Simulation summary

Cl1 I2 In1 Pb1 in #63, 2D sheet, 2 layers | LDA | electron affinity 3.6 eV
La3Y2LuO9 in P3m1, neutral Y vacancy (site 1 of 2), 30-atom cell, from the pure elements | PBEsol (remark: doubtful) | defect formation energy 11.5 eV
β-NaFeO2-type cadmium germanium nitride(010) surface, 13.7 Å film | LDA | ionization potential 6.0 eV
Al3 Ti2 in #83 | EAM (force field) | elastic constant C44 83.38 GPa | Poisson's ratio (Hill average) 0.297 | longitudinal speed of sound in a polycrystal 7.859 km/s | transverse speed of sound in a polycrystal 4.226 km/s | elastic Debye temperature 550.3 K